Calculated properties

tetragonal Au1 K3 O2 Te1 Tl2 (space group #115) was studied in r2SCAN+D3(BJ)-ATM (remark: doubtful), where its hole mass (harmonic mean over directions) equals 0.846 m_e.